DFT results

r²SCAN on r²SCAN+rVV10 geometries predicts that reacted BH3 (inserted into a surface Si-Si bond) on Cl–Si(100)(2×1) with one Si–Cl bond per dimer atom (adsorbate coverage of 0.85 per nm²) (remark: other products may be lower) has a shift of the vacuum level by the adsorbate (relative to the adsorbate-free surface) of -0.11 eV.